DFT results

Compound	Symmetry	System	Functional	Remark	Result
t-HfO2	-	-	r2SCAN meta-GGA	-	net magnetization 0.00 Bohr magnetons per atom
Th2Ge	I4/mcm	(310) surface	r2SCAN+rVV10	-	γ_surf 1.71 J/m²
Sc2Mn3Co	Cmcm	-	r2SCAN meta-GGA	-	net magnetization 0.41 Bohr magnetons per atom
tetragonal Al2GeS	#122	neutral sulfur vacancy defect, S-rich limit	r2SCAN+rVV10	-	defect formation energy 4.30 eV
tetragonal BiLaSn	#129	-	r2SCAN+rVV10	-	E_f -0.74 eV atom⁻¹
rhombohedral Ga5NSr6	#167	-	r2SCAN meta-GGA	-	net magnetization 0.00 Bohr magnetons per atom
AcNb4O6	P4/mmm	-	r2SCAN meta-GGA	-	E_f -2.68 eV atom⁻¹
orthorhombic B3Hf2	#63	aluminum in an interstitial position	r2SCAN meta-GGA	with one B atom pushed out of its site, with the framework broken	binding energy for single-Al insertion -4.77 eV
triclinic Fe3Li5O10Ti2	#2	-	r2SCAN+U	-	modulus of elasticity in tension 170 GPa
BaPtGe2	Cmcm	-	r2SCAN meta-GGA	-	E_f -0.77 eV atom⁻¹
orthorhombic Ba2Pd3	#63	-	r2SCAN meta-GGA	-	E_f -0.55 eV atom⁻¹
triclinic N16SiTi7Zn8	#1	-	r2SCANh	-	calculated band gap 3.53 eV
CuIn2AsS2	I-4m2	-	HSE06 hybrid DFT	-	calculated band gap 0.67 eV
rhombohedral ordered AgI0.8Cl0.2	#160	-	HSE06 hybrid DFT	-	calculated smallest valence-to-conduction band separation at the same k-point 2.21 eV; calculated band gap with SOC 1.94 eV
monoclinic B2FeMn	#11	-	r2SCAN meta-GGA	-	E_f -0.36 eV atom⁻¹
monoclinic HgSSn	#11	-	r2SCAN+rVV10	-	E_f -0.26 eV atom⁻¹
Zr4CuGe	P4/mcc	-	r2SCAN meta-GGA	-	shear modulus 29 GPa; modulus of elasticity in tension 80 GPa
monoclinic Ca2Ga2GeO7	#4	-	r2SCAN meta-GGA	-	r2SCAN-calculated ε_inf 3.15
NiSnZr half-Heusler	-	neutral zirconium vacancy defect	r2SCAN meta-GGA	-	vacancy-induced change in total magnetic moment 2 μB
tetragonal Hf2InMo(0 0 1)	#123	-	r2SCAN meta-GGA	-	r²SCAN adsorption energy of H -0.89 eV; r²SCAN adsorption energy of N -2.99 eV; E_ads(H) − E_ads(N) (r2SCAN) 2.10 eV
cubic Mn3Ni12Sb(1 1 1)	#229	slab: large	RPBE	-	H adsorption energy (RPBE) -0.645 eV; CO adsorption energy (RPBE) -1.86 eV; RPBE adsorption energy of H relative to that of CO 1.22 eV
orthorhombic BaBi2O9Ta2	#42	-	HSE06 hybrid DFT	-	net magnetization 0.00 Bohr magnetons per atom
cubic InOTi3	#221	-	r2SCAN meta-GGA	the magnetic order is undecided	maximum on-site magnetic moment 0.63 μB; saturation magnetisation μ_0M_s 0.49 T; absolute spin polarisation at the Fermi level 15 %; lowest energy among non-FM spin configurations, referenced to FM 3 meV per magnetic atom
tetragonal Cd3PdSr4	#123	-	r2SCAN+rVV10	-	bulk modulus 33 GPa